OFR2 predicts that Ti2Nb3 in R-3m has a DOS near E_F (about ±0.2 eV) of 1.519 states/eV per atom.